{"formula": "the gas-phase dissociation SbF2 → SbF + F", "xc": "r2SCAN-D4//ωB97X-D3(BJ)", "remark": "not checked against measurements", "BDE at 0 K [eV]": 4.53}
{"formula": "dissociation of CH2FCN into CH2FC and N in the gas phase", "case": "parent molecule: fluoroacetonitrile", "xc": "CCSD(T)//ωB97X-D3(BJ)", "remark": "not checked against measurements", "BDE at 0 K [eV]": 8.87}
{"formula": "gas-phase dissociation RhCp(CO)(N2) → RhCp(CO) + N2", "xc": "r2SCAN-D4//ωB97X-D3(BJ)", "remark": "not checked against measurements; a ground state's spin is unsure", "BDE at 0 K [eV]": 1.32}
{"formula": "gas-phase CaO homolysis to Ca and O", "xc": "B2GP-PLYP-D3(BJ)//ωB97X-D3(BJ)", "remark": "not checked against measurements", "BDE at 0 K [eV]": 3.85}
{"formula": "the gas-phase dissociation CaMe → Ca + CH3", "xc": "ωB97M-V//ωB97X-D3(BJ)", "remark": "not checked against measurements", "BDE at 0 K [eV]": 1.40}
{"formula": "gas-phase dissociation SiMe3(OEt) → SiMe2(OEt) + CH3", "xc": "r2SCAN-D4//ωB97X-D3(BJ)", "remark": "not checked against measurements", "BDE at 0 K [eV]": 3.66}
{"formula": "dissociation of MoCl5(NCO) into MoCl4(NCO) and Cl in the gas phase", "xc": "B2GP-PLYP-D3(BJ)//ωB97X-D3(BJ)", "remark": "not checked against measurements", "BDE at 0 K [eV]": 1.73}
{"formula": "dissociation of CF3SO3H into CF2SO2OH and F in the gas phase", "case": "parent molecule: trifluoromethanesulfonic acid", "xc": "ωB97M-V//ωB97X-D3(BJ)", "remark": "not checked against measurements", "BDE at 0 K [eV]": 5.25}
{"formula": "the gas-phase dissociation GeEt2Cl2 → GeEt2Cl + Cl", "xc": "B2GP-PLYP-D3(BJ)//ωB97X-D3(BJ)", "remark": "not checked against measurements", "BDE at 0 K [eV]": 4.29}
{"formula": "reaction GeH2(C2H4)(g) → GeH2(g) + C2H4(g)", "xc": "r2SCAN-D4//ωB97X-D3(BJ)", "remark": "not checked against measurements", "BDE at 0 K [eV]": 1.01}
{"formula": "gas-phase MgH homolysis to Mg and H", "xc": "B2GP-PLYP-D3(BJ)//ωB97X-D3(BJ)", "remark": "not checked against measurements", "BDE at 0 K [eV]": 1.23}
{"formula": "gas-phase dissociation Ru(C4H6)(CO) → Ru(CO) + 1,3-C4H6", "case": "ligand: butadiene", "xc": "CCSD(T)//ωB97X-D3(BJ)", "remark": "not checked against measurements; some of this molecule's thresholds have a large triples correction", "BDE at 0 K [eV]": 2.77}
{"formula": "dissociation of CH3CF2 into CH3CF and F in the gas phase", "case": "parent molecule: 1,1-difluoroethyl radical", "xc": "CCSD(T)//ωB97X-D3(BJ)", "remark": "not checked against measurements", "BDE at 0 K [eV]": 4.59}
{"formula": "reaction Ru(OAc)3(g) → Ru(OAc)2(g) + OAc(g)", "xc": "B2GP-PLYP-D3(BJ)//ωB97X-D3(BJ)", "remark": "not checked against measurements", "BDE at 0 K [eV]": 3.28}
{"formula": "reaction WF(NH2)(g) → WF(g) + NH2(g)", "xc": "r2SCAN-D4//ωB97X-D3(BJ)", "remark": "not checked against measurements; a ground state's spin is unsure", "BDE at 0 K [eV]": 4.01}
{"formula": "gas-phase dissociation SnMe3(NSi2H6) → SnMe2(NSi2H6) + CH3", "xc": "ωB97M-V//ωB97X-D3(BJ)", "remark": "not checked against measurements", "BDE at 0 K [eV]": 2.97}
{"formula": "the gas-phase dissociation IrO2F → IrO2 + F", "xc": "PBE0-D3(BJ)//ωB97X-D3(BJ)", "remark": "not checked against measurements", "BDE at 0 K [eV]": 4.01}
{"formula": "gas-phase dissociation InMe3(SMe2) → InMe3 + Me2S", "xc": "ωB97M-V//ωB97X-D3(BJ)", "remark": "not checked against measurements", "BDE at 0 K [eV]": 0.55}
{"formula": "the gas-phase dissociation GaMe(OMe)2 → Ga(OMe)2 + CH3", "xc": "CCSD(T)//ωB97X-D3(BJ)", "remark": "not checked against measurements", "BDE at 0 K [eV]": 3.32}
{"formula": "dissociation of RuH2F2 into RuH2F and F in the gas phase", "xc": "B2GP-PLYP-D3(BJ)//ωB97X-D3(BJ)", "remark": "not checked against measurements; a species has a lower, rearranged form", "BDE at 0 K [eV]": 4.86}
{"formula": "gas-phase dissociation Se(vinyl)2 → Se(vinyl) + C2H3", "xc": "PBE0-D3(BJ)//ωB97X-D3(BJ)", "remark": "not checked against measurements", "BDE at 0 K [eV]": 2.99}
{"formula": "dissociation of PI2 into PI and I in the gas phase", "xc": "B2GP-PLYP-D3(BJ)//ωB97X-D3(BJ)", "remark": "not checked against measurements", "BDE at 0 K [eV]": 2.01}
{"formula": "the gas-phase dissociation AlBr3(NCMe) → AlBr2(NCMe) + Br", "case": "NCMe: acetonitrile", "xc": "CCSD(T)//ωB97X-D3(BJ)", "remark": "not checked against measurements", "BDE at 0 K [eV]": 4.54}
{"formula": "the gas-phase dissociation TiCl4(SMe2) → TiCl3(SMe2) + Cl", "xc": "PBE0-D3(BJ)//ωB97X-D3(BJ)", "remark": "not checked against measurements", "BDE at 0 K [eV]": 3.21}